First-principles data

Task: estimate the HSE06+D3(BJ) result for Hf2PtS6 (space group P-3m1).
Answer: computed band gap 1.1 eV

Q: What does DFT-r2SCAN give for Ni2Ag5 (space group C2/m)?
A: The frequency of the lowest Γ-point optical mode (negative values denote imaginary frequencies) is 74.52 1/cm.

Q: What does BEEF-vdW give for Mn2FeGa (space group P4/mmm) (remark: doubtful)?
A: The average volume per atom is 13 A^3/atom.

Q: What does MACE-MPA-0 (machine-learned potential) give for Ba2Cu3AgO4 (space group C2/m)?
A: The G_H is 16.71 GPa, the VRH Young's modulus is 45.83 GPa, the highest Gamma-point phonon wavenumber of the calculated cell is 564.4 1/cm, the E_mix (ref. BaCu2O2 and BaAg2O2, both I41/amd) is -2.005 meV/atom, the Poisson's ratio from the Hill-averaged bulk and shear moduli is 0.371 and the polycrystalline P-wave velocity is 3.680 km/s.